Computed values

- AlIn₃P₂O₁₀ (P1, #1): DFT (PBEsol) (remark: doubtful: the cell and its end members may not have kept one structure) energy of mixing from In2PO5 and Al2PO5 in the P-1 structure 25.43 meV/atom